According to r2SCAN, SiO2 [#152] (α-quartz structure, in uniaxial strain normal to (10-10), lateral lattice held) (remark: not checked against measurements; the crystal gives way abruptly) has a theoretical strength in uniaxial strain, taken at the first true-stress peak of 54.2 GPa and an ε_eng at peak tensile stress of 36.8 %.
At the RPBE level, Si [Fd-3m] (in uniaxial strain normal to (110), lateral lattice held) (remark: not checked against measurements) shows a theoretical strength in uniaxial strain, taken at the first true-stress peak of 20.2 GPa and an ε_eng at peak tensile stress of 24 %.
At the RPBE level, Al2O3 [#167] (corundum-type structure, in uniaxial strain normal to (11-20), lateral lattice held) (remark: not checked against measurements; in r2SCAN an instability sets in before the peak) shows a theoretical strength in uniaxial strain, taken at the first true-stress peak of 33.6 GPa and an ε_eng at peak tensile stress of 15 %.
According to r2SCAN, HfO2 [#14] (baddeleyite structure, axes a < b < c, β = 100°, in uniaxial strain normal to (001), lateral lattice held) (remark: not checked against measurements) has a theoretical strength in uniaxial strain, taken at the first true-stress peak of 17.3 GPa, an ε_eng at peak tensile stress of 6.8 % and a theoretical strength as a fraction of the constrained modulus of 0.061.